| Formula | Space group | System | Functional | Remark | Result |
|---|---|---|---|---|---|
| Y<sub>6</sub>Zn<sub>3</sub>AlGa<sub>2</sub> | Immm | +3.6% uniaxial strain along [001] | PBEsol | without LO-TO splitting | highest zone-center phonon frequency 265 cm-1 |
| SrN3I | P21/m | - | PBEsol | - | elastic Debye temperature 252.1 K |
| KNaPH | P3m1 | - | PBEsol | - | bulk modulus 19 GPa |
| In<sub>3</sub>Te<sub>4</sub> | R-3m | -0.75% uniaxial strain along [1-100] | HISS+SOC | - | density of states within about 0.2 eV of the Fermi level 0.173 states/eV per atom |